Calculated properties

| Compound | Space group | Case | Functional | Remark | Result |
|---|---|---|---|---|---|
| the reaction Al(C2H5)2(dmap)* → Al(C2H5)2* + dmap* on Al-terminated θ-CuAl2(001) | - | dmap: 1-dimethylamino-2-propoxide | optB88-vdW//rev-vdW-DF2 | this method puts whole depositions too far uphill | ΔEr (each adsorbed species calculated separately) 0.37 eV |
| reaction Rh(cod)* → Rh(cyclo[CH2CH2CHCHCH2CHCHCH])* + H* on Rh(211) | - | cod: 1,5-cyclooctadiene | optB88-vdW//rev-vdW-DF2 | this method puts whole depositions too far uphill | ΔEr (each adsorbed species calculated separately) -0.11 eV |
| gas-phase reaction HfCl4 + cyclo[NHSiH2NHSiH2] → Hf(NHSiH2NHSiH2Cl)Cl3 | - | second reactant: a molecular model of a silazane ring of two Si; surface modeled: silicon nitride | CCSD(T)//ωB97X-D3(BJ) | not checked against measurements; a structure keeps a stray imaginary mode; its basis overbinds saddles with such heavy atoms, so the barrier is probably too low | 298 K activation enthalpy for the singlet channel measured from the separated-reactant asymptote -21.8 kJ/mol |
| *MoO2I2 + *Al → *MoO2I + *AlI on Mo(110) | - | - | r2SCAN+rVV10//rev-vdW-DF2 | this method puts whole depositions too far uphill; a bond is so stretched that an adsorbate may be little more than its pieces | ΔEr (each adsorbed species calculated separately) 0.23 eV |
| alpha-phase Al2O3 with a clean exposed (0001) plane | - | ordered monolayer of the sulfonic acid C6H6O3S (R-SO3H → RSO3* + H*, R = phenyl, H* on a surface anion), 2.56 molecules per square nanometre, with 1 in the computational cell | rev-vdW-DF2 | this kind of calculation missed its lab check; such tilts were far too large | tail-group tilt (from surface normal) 85 ° |
| beta-Si3N4 | P6_3/m | B_Si defect, charge -1, atom: N with 1 B at 1.62 Å and 2 Si at 1.72 Å, 1.6 Å from the defect | r2SCAN meta-GGA | - | net Bader charge on N in the ground state -2.26 e; defect-induced change in the Bader charge on nitrogen 0.05 e |
| clean TiN(100) | - | surface Ti atom (bonded to 5 N, and to C of the adsorbate; level with the adsorbate-free surface's top heavy atom) beside intact adsorbed CO, θ = 0.86 nm⁻² | PBEsol ΔSCF on r2SCAN+rVV10 geometries | its lab check passed, but had no case like this; its calibration, in a metal, may not carry over | Ti 2p3/2 core-level binding energy (CLBE, Fermi-level reference, aligned to one measured peak) 454.61 eV |
| amorphous SiO2 with 4.1 OH per nm² | - | imidazole adsorbed, 1.45 nm² cell, gas at 10 Pa | transition-state theory on r2SCAN+rVV10 | not checked against measurements; one patch of a glass that a learned potential made; the slab has a lower form | log10 of the equilibrium fractional coverage by the intact molecule at 250 °C, ignoring reactions -0.9 |